1. Cr1 Cs1 P2 S7 [C2]: r2SCAN+rVV10 net magnetic moment μ 0.3 Bohr magnetons per atom